Calculated properties

| Formula | Symmetry | Case | Functional | Remark | Defect formation energy [eV] |
|---|---|---|---|---|---|
| Ti$_4$MnSe$_8$ | I-4m2 | neutral Se-site vacancy (V$_{\mathrm{Se}}$) (3-fold site), relative to the pure elements, supercell of 26 atoms | GGA-PBEsol | - | 2.4 |
| BaMg$_2$AgSi | I4mm | neutral Si on the Mg site (Si$_{\mathrm{Mg}}$), relative to the pure elements, supercell of 25 atoms | MACE-MPA-0 (machine-learned potential) | - | 0.5 |
| VS2N3Cl2 | P-1 | neutral N vacancy (next to 1 S and 1 V), 32-atom cell, from the pure elements | r²SCAN | doubtful: it includes the strain energy of another functional's geometry | -0.4 |
| LaNbO$_4$ | P2$_1$ | neutral O-site vacancy (V$_{\mathrm{O}}$) (site 1 of 4), relative to the pure elements, supercell of 24 atoms | GGA-PBEsol | - | 5.5 |
| Ge2BiGaTe5 | R3m | neutral Ge vacancy (site 2 of 2), 36-atom cell, from the pure elements | DFT-LDA | doubtful: it includes the strain energy of another functional's geometry | 0.9 |
| Ti$_3$Rh$_2$NiGaAl$_2$ | Amm2 | neutral Ti-site vacancy (V$_{\mathrm{Ti}}$) (site 2 of 2), relative to the pure elements, supercell of 27 atoms | SOGGA11 | doubtful: it includes the strain energy of another functional's geometry | 2.5 |
| NbRuCoAl | P4mm | neutral Al-site vacancy (V$_{\mathrm{Al}}$) (site 2 of 3), relative to the pure elements, supercell of 48 atoms | r²SCAN | not the ground state | 3.9 |
| Y2Sc2In3N7 | R3m | neutral In vacancy (site 1 of 3), 42-atom cell, from the pure elements | MS-PBEl | doubtful: it includes the strain energy of another functional's geometry | 5.1 |
| SrY$_4$Se$_5$ | R-3m | neutral Se-site vacancy (V$_{\mathrm{Se}}$) (site 1 of 3), relative to the pure elements, supercell of 30 atoms | TM | doubtful: it includes the strain energy of another functional's geometry | 4.0 |
| SnGeSi4 | I-4m2 | neutral Si vacancy (next to 2 Ge and 2 Si), 30-atom cell, from the pure elements | HSE | doubtful: it includes the strain energy of another functional's geometry | 3.8 |
| Y2PbTe4 | P-1 | neutral Te vacancy (4-fold site), 35-atom cell, from the pure elements | HSE | doubtful: it includes the strain energy of another functional's geometry | 3.7 |
| Zr$_2$N$_2$O | I4/mmm | neutral N-site vacancy (V$_{\mathrm{N}}$), relative to the pure elements, supercell of 25 atoms | HSE | doubtful: it includes the strain energy of another functional's geometry | 4.2 |
| Ca$_2$Ir$_5$B$_4$ | Fmmm | neutral Ir-site vacancy (V$_{\mathrm{Ir}}$) (site 1 of 3), relative to the pure elements, supercell of 44 atoms | GGA-PBEsol | - | 3.1 |
| NbPt5Cu2 | C2/m | neutral Nb-on-Pt antisite (next to 4 Nb and 8 Pt), 32-atom cell, from the pure elements | MACE-MPA-0 (machine-learned potential) | - | -0.2 |
| Ca$_2$ZnSn | P4/mmm | neutral Sn on the Zn site (Sn$_{\mathrm{Zn}}$), relative to the pure elements, supercell of 32 atoms | HSE | doubtful: it includes the strain energy of another functional's geometry | -0.3 |
| Cs$_2$GeBr$_6$ | Fm-3m | neutral Ge-site vacancy (V$_{\mathrm{Ge}}$), relative to the pure elements, supercell of 36 atoms | MACE-MPA-0 (machine-learned potential) | - | 4.4 |
| InGa5AlAs7 | R3m | neutral As vacancy (site 5 of 7), 42-atom cell, from the pure elements | AM05 | doubtful: it includes the strain energy of another functional's geometry | 1.6 |
| Ba$_4$N$_2$HBr | R-3m | neutral Ba-site vacancy (V$_{\mathrm{Ba}}$) (3-fold site), relative to the pure elements, supercell of 32 atoms | HSE | - | 3.8 |
| Ca$_2$MgAu$_4$Ga$_3$ | P-4m2 | neutral Au-site vacancy (V$_{\mathrm{Au}}$) (site 3 of 3), relative to the pure elements, supercell of 30 atoms | DFT-LDA | doubtful: it includes the strain energy of another functional's geometry | 1.7 |
| CaGeN | P4/nmm | neutral Ge on the Ca site (Ge$_{\mathrm{Ca}}$), relative to the pure elements, supercell of 24 atoms | HSE | doubtful: it includes the strain energy of another functional's geometry | 4.0 |
| VPt6Pd | P4/mmm | neutral Pt vacancy (next to 8 Pt and 4 V), 32-atom cell, from the pure elements | r2SCAN+rVV10 | doubtful: it includes the strain energy of another functional's geometry | 1.4 |
| Zr$_2$ZnGa$_3$ | R-3m | neutral interstitial O (O$_{\mathrm{i}}$), relative to the pure elements, supercell of 24 atoms | r²SCAN | - | -1.8 |
| CsCuZnSe$_2$ | Cmme | neutral Zn-site vacancy (V$_{\mathrm{Zn}}$), relative to the pure elements, supercell of 30 atoms | PET-OMat-S (machine-learned potential) | - | 2.1 |
| Sc$_3$Ni$_4$P$_4$ | C2/m | neutral P-site vacancy (V$_{\mathrm{P}}$) (6-fold site), relative to the pure elements, supercell of 33 atoms | MACE-MPA-0 (machine-learned potential) | - | 3.0 |